| Formula | Space group | System | Theory | Result | expt. |
|---|---|---|---|---|---|
| Mo | Pm-3n | no spin | r2SCAN | crystallographic density Dx 10.03 g cm⁻³; cohesive energy (E_coh) 5.52 eV/atom; DOS at EF 0.515 per eV per atom | Mo (bc cubic, Im-3m): density 10.2 g/cm³ (293 K); Mo (phase not stated): cohesive energy 156 kcal/mol (latent heat of vaporization) |
| Pd3Au8 | C2/m | - | r2SCAN | bulk modulus B0 163 GPa | - |
| Ni2Ga2O5 | C2 | - | r2SCAN+U | heat of formation -1.77 eV/atom | - |
| ordered Mg₀.₇₅Zn₀.₂₅O | Pm3̄m, #221 | - | r2SCAN | atomic volume 9.4 Å3/atom | - |
| Cs2PtI2Cl4 | I4/mmm | - | r2SCAN+rVV10 | crystallographic density Dx 4.95 g cm⁻³; signed distance to the hull of all other phases (positive above) 30 meV/atom; cohesive energy (E_coh) 3.11 eV/atom | - |
| In3 La3 Ru2 | C2/m, #12 | - | r2SCAN | atomic volume 25.8 Å3/atom | - |
| tetragonal CsN₃ | - | - | r2SCAN, quasi-harmonic to first order | mean linear thermal expansion coefficient at 300 K from r2SCAN 42.0 ppm/K; r2SCAN Grüneisen parameter γ at 300 K 1.55; isochoric temperature derivative of pressure at 300 K from r2SCAN 2.14 MPa/K; linear thermal expansion coefficient along the a axis at 300 K (r2SCAN) 37.3 ppm/K; r2SCAN b-axis CTE at 300 K 37.3 ppm/K; thermal expansion coefficient along the c axis at 300 K calculated with r2SCAN 51.3 ppm/K | - |
| Ge3N4 | I-42m | - | r2SCAN | heat of formation -0.03 eV/atom | Ge3N4 (phase not stated): formation enthalpy -65.3 kJ/mol (298 K) |
| Ge3 La2 V2 | Pm, #6 | - | r2SCAN | heat of formation -0.68 eV/atom | - |
| Ni2 O5 Sc2 | C2, #5 | - | r2SCAN+U | crystallographic density Dx 4.85 g cm⁻³; signed distance to the hull of all other phases (positive above) 126 meV/atom | - |
| (100)-oriented Ga1 O6 Sb1 Ti1 surface | P4₂nm, #102 | - | r2SCAN | surface formation energy 1.20 J m-2 | - |
| Co2 Cu1 In1 Ni1 Sn1 Ti2 | Pmm2, #25 | double counting: fixed, bands: r2scan, kelvin: 600 | r2SCAN+DMFT at 600 K with a fixed double counting, paramagnetic | paramagnetic DMFT band gap 0.0 eV; largest long-time local moment (z component, paramagnetic DMFT) 0.53 μ_B; largest DMFT instantaneous local moment m_inst along the spin quantisation axis 1.58 μ_B | - |
| NiMnO3 | Pnnm | - | r2SCAN+U | atomic volume 10.1 Å3/atom | - |
| Co1 S5 Sb2 Sr1 | P2₁/c, #14 | - | r2SCAN | crystallographic density Dx 3.92 g cm⁻³; signed distance to the hull of all other phases (positive above) 54 meV/atom; cohesive energy (E_coh) 3.74 eV/atom | - |
| Ge1 Hf2 N4 | Pnma, #62 | - | r2SCAN | crystallographic density Dx 10.25 g cm⁻³; signed distance to the hull of all other phases (positive above) 118 meV/atom; cohesive energy (E_coh) 6.29 eV/atom | - |
| D019 Co3Pt | P63/mmc | u: 6.6, j: 0.84, double counting: fixed, bands: pbesol, kelvin: 573 | PBEsol+DMFT at 573 K with U = 6.6 eV, J = 0.84 eV and a fixed double counting | share of the density of states projected onto magnetic ions at the poorer gap edge in dynamical mean-field theory (0 if there is no gap or a wide band sets it) 0.00 % | - |
| Bi1 Cr1 Fe2 O6 | R3, #146 | - | r2SCAN+U | computed min. direct gap 1.99 eV | - |
| Li7 S6 Ti2 | R3̄, #148 | - | r2SCAN | heat of formation -1.48 eV/atom | - |
| MgVMo3N6 | P-31m | (0001) surface | r2SCAN | WF 3.12 eV | - |
| Ag1 Cs1 Cu1 F5 | C2/c, #15 | - | r2SCAN+U+rVV10 | atomic volume 16.1 Å3/atom | - |
| Ba1 Mo2 O7 | Cmc2₁, #36 | - | r2SCAN | crystallographic density Dx 5.05 g cm⁻³; signed distance to the hull of all other phases (positive above) 14 meV/atom; cohesive energy (E_coh) 5.79 eV/atom | - |
| Cr1 Dy1 Ge1 O5 | C2/c, #15 | - | r2SCAN | crystallographic density Dx 6.55 g cm⁻³; signed distance to the hull of all other phases (positive above) 75 meV/atom | - |
| La2 Mg1 Pt1 Se5 | I4/mcm, #140 | - | r2SCAN+rVV10 | crystallographic density Dx 6.34 g cm⁻³; signed distance to the hull of all other phases (positive above) 266 meV/atom; cohesive energy (E_coh) 4.78 eV/atom; DOS at EF 0.17 per eV per atom | - |
| Ge1 Ni1 O5 Ti1 | P1̄, #2 | - | r2SCAN+U | crystallographic density Dx 5.31 g cm⁻³ | - |